Compound  Symmetry  Theory  Density [g/cm³]  Formation energy with respect to competing phases [meV/atom]  Cohesion energy [eV atom⁻¹]  Total density of states (TDOS) at E_F [per eV per atom]
hexagonal BNb2S  #194  DFT-r2SCAN  6.68  -12  6.52  0.32